First-principles data

Cu₂InScO₄ (P-3m1) | DFT (PBE) (remark: doubtful) | directionally averaged hole effective mass (harmonic mean): 2.015 m0
In₂GaAlO₆ (Cm) | DFT (PBE) | directionally averaged hole effective mass (harmonic mean): 3.402 m0
defect chalcopyrite cadmium gallium selenide (I-4), under biaxial strain of -3% in the (001) plane, other dimensions fixed | DFT (PBEsol) | directionally averaged hole effective mass (harmonic mean): 0.242 m0 | strain energy Es: 12.73 meV per atom | mean in-plane stress (negative in compression): -2.697 GPa
BaPbTi₂O₆ (P4/mmm) | r2SCAN meta-GGA (remark: doubtful) | directionally averaged hole effective mass (harmonic mean): 1.096 m0
Pb₆S₅Se (P-6m2) | DFT (PBE) | directionally averaged hole effective mass (harmonic mean): 0.260 m0
HfMoO₅ (Pm), +3% uniaxial deformation along [100], cell otherwise fixed | DFT (PBE) | directionally averaged hole effective mass (harmonic mean): 2.053 m0 | strain energy Es: 5.499 meV per atom | tension-positive uniaxial stress: 4.119 GPa
Mg₂GaAl₃O₈ (C2/m), (100) in-plane biaxial strain of -1.6% | DFT (PBE) (remark: doubtful) | directionally averaged hole effective mass (harmonic mean): 1.666 m0
ScIn₃O₆ (Cm), in the unit cell of ScGa₃O₆ | DFT (PBEsol) | directionally averaged hole effective mass (harmonic mean): 1.505 m0
LaYAl₂O₆ (P4/mmm) | PW91 (remark: doubtful) | directionally averaged hole effective mass (harmonic mean): 0.838 m0
Y₄GaAlAs₆ (P3m1) | DFT (PBE) | directionally averaged hole effective mass (harmonic mean): 0.212 m0
Sn₃S₂Se₄ (Cm) | PBE+D3(BJ) | directionally averaged hole effective mass (harmonic mean): 1.087 m0 | ΔE relative to the C2/m ordered structure (56% unlike pairs): 2.875 meV per atom
Cd₃ZnSe₄ (Cm) | DFT (PBEsol) | directionally averaged hole effective mass (harmonic mean): 0.174 m0
Mo₄Se₅S₃ (Cm), uniaxial [010] strain of +0.5% | GFN1-xTB (tight binding) | directionally averaged hole effective mass (harmonic mean): 1.259 m0 | strain energy Es: 0.191 meV per atom | tension-positive uniaxial stress: 0.617 GPa
YGa₃Al₄N₈ (Pm) | DFT (PBEsol) | directionally averaged hole effective mass (harmonic mean): 2.507 m0
Ba₂ZrTiO₆ (P4/mmm), (110) in-plane biaxial strain of -1% | r2SCAN meta-GGA (remark: doubtful) | directionally averaged hole effective mass (harmonic mean): 1.346 m0
Mg₃HgS₂Se₂ (Cm) | r2SCAN meta-GGA (remark: doubtful) | directionally averaged hole effective mass (harmonic mean): 0.753 m0
Pb₃Ge₂Te₅ (R-3m), (10-10) in-plane biaxial strain of +2% | DFT (PBEsol) (remark: doubtful: the gap is so narrow that the bands may be inverted) | directionally averaged hole effective mass (harmonic mean): 0.103 m0
InAl4Sb5 (R3m) | r2SCAN meta-GGA | directionally averaged hole effective mass (harmonic mean): 0.200 m0
InGa₂AlSe₄ (P3m1), (0001) in-plane biaxial strain of -1% | PBE+D4 | directionally averaged hole effective mass (harmonic mean): 0.325 m0
rutile GeO2 (P42/mnm), -0.5% biaxial strain in the (001) plane | DFT (PBEsol) | directionally averaged hole effective mass (harmonic mean): 1.247 m0 | strain energy Es: 0.683 meV per atom | mean in-plane stress (negative in compression): -1.841 GPa
anhydrite (calcium sulfate), uniaxial [100] strain of +1.6% | r2SCAN meta-GGA (remark: doubtful) | directionally averaged hole effective mass (harmonic mean): 4.043 m0
PdBrCl (Cc) | rev-vdW-DF2 | directionally averaged hole effective mass (harmonic mean): 1.808 m0
chalcopyrite beryllium silicon nitride, uniaxial [001] strain of -0.8% | mBJ | directionally averaged hole effective mass (harmonic mean): 0.885 m0
ScBiSe2Te (R3m) | DFT (PBE) | directionally averaged hole effective mass (harmonic mean): 0.399 m0